Formula & Space group & Theory & Density of states within about 0.2 eV of the Fermi level [states/eV per atom] \\
\hline
orthorhombic Mg3Ag3Zn2 intermetallic & Immm, No. 71 & PBEsol & 0.222 \\